First-principles data

Q: What does PBEsol give for Al-site Ru at the [1-10] symmetric tilt Σ3 (112) grain boundary in CsCl-type RuAl (antisite atoms at a planar density of 1 per 0.87 nm²) (remark: not checked against measurements)?
A: The segregation energy at the free surface minus that at the interface per antisite atom (both negative if bound), for the most stable site on either fracture surface is 0.72 eV.

Q: What does r2SCAN give for Si replacing Ti at the (011) twin boundary in C54-phase TiSi2 (one antisite atom per 1.13 nm², with a the shortest axis and c the longest) (remark: not checked against measurements; the fracture surfaces are metastable)?
A: The segregation energy at the free surface minus that at the interface per antisite atom (both negative if bound), for the most stable site on either fracture surface is -2.67 eV, the areal change in work of separation, antisite atom at its most stable site on either fracture surface is -0.38 J/m^2 and the E_seg^FS, antisite from bulk TiSi2 to its most stable site on either fracture surface (negative = binding) is -3.52 eV.

Q: What does RPBE give for Sc replacing Al at the coincidence interface between Al3Sc(111) and Ru(0001) (interfacial area of 0.87 nm² per antisite, 3:13 surface-cell matching, rotated 16.1°, strains of 2.7% and 2.7% applied to Ru) (remark: the same calculation in r2SCAN missed its lab check; an idealized interface, with no sites tried inside the Ru; the conductor would break within itself first)?
A: The Rice-Wang change in the work of separation per antisite atom, antisite on the Ru fracture surface (negative if embrittling) is -0.13 eV.

Task: estimate the PBEsol result for Mo on the Si site at the coincidence interface between tetragonal MoSi2(110) and Ti-terminated TiN(111) (antisite coverage of 1 per 0.71 nm², lattice matching 4:9 (surface cells), θ = 0.1°, ε(TiN) = 0.9%, 0.6%) (remark: the same calculation in r2SCAN missed its lab check; an idealized interface, with no sites tried inside the TiN; the conductor would break within itself first).
Answer: Rice–Wang ΔW_sep per antisite atom, antisite on the TiN fracture surface (negative = embrittling) 2.21 eV

Task: estimate the PBEsol result for Co substituting for Si at the coincidence interface of B20 CoSi(001) with N-terminated TiN(111) (antisite coverage of 1 per 1.15 nm², lattice matching 6:15 (surface cells), θ = 0°, ε(TiN) = 1.5%, -2.4%) (remark: the same calculation in r2SCAN missed its lab check; an idealized interface, with no sites tried inside the TiN; the interface was relaxed in a higher electronic state).
Answer: Rice–Wang ΔW_sep per antisite atom, antisite on the CoSi fracture surface (negative = embrittling) 0.60 eV

Task: estimate the RPBE result for Ni substituting for Al at the Σ5 (210)[001] symmetric tilt grain boundary in NiAl with the CsCl structure (antisite atoms at a planar density of 1 per 0.73 nm²) (remark: not checked against measurements).
Answer: Rice-Wang change in reversible work of separation per antisite atom (negative if embrittling), with no redistribution of the antisite atom after cleavage 0.64 eV

Task: estimate the r2SCAN result for Si substituting for Mo at the coincidence interface of tetragonal MoSi2(110) with N-terminated wurtzite AlN(000-1) (one antisite atom per 0.71 nm², matched at 4:9 surface cells, rotated by 0.1°, AlN strained by -2.8% and -3.1%) (remark: this method missed its lab check; an idealized interface, with no sites tried inside the AlN; the conductor would break within itself first; the fracture surfaces are metastable; includes a transfer of charge that parted faces wouldn't have).
Answer: Rice–Wang ΔW_sep per antisite atom, antisite on the AlN fracture surface (negative = embrittling) -5.17 eV and ΔW_sep, antisite on the AlN fracture surface, per unit area -1.17 J/m^2

Task: estimate the RPBE result for Ni substituting for Al at the metastable form of the coincidence interface of NiAl(110) with N-terminated wurtzite AlN(000-1) (antisite coverage of 1 per 0.93 nm², lattice matching 8:11 (surface cells), θ = 12.4°, ε(AlN) = 3.7%, -2.7%) (remark: the same calculation in r2SCAN missed its lab check; an idealized interface, with no sites tried inside the AlN; the clean interface may be only metastable; the conductor would break within itself first; the fracture surfaces are metastable).
Answer: Rice–Wang ΔW_sep per antisite atom, antisite on the NiAl fracture surface (negative = embrittling) 0.18 eV